DFT-PBEsol gives the band of the O-H stretch of OH bonded to Si (one mode per cell) at the reacting site after the step O-H* + O-SiMe2(NMe2)* → (O)2SiMe2* + HNMe2 (earlier: SiMe2(NMe2)2 binds at O-H and loses NMe2 as HNMe2) on a-SiO2 terminated by OH at an areal density of 4.1 nm⁻² (1.5 nm² cell) (remark: one small patch, and a learned potential made the glass; the product may have lower forms) an average length of the bonds undergoing the stretching vibration of 0.972 Å.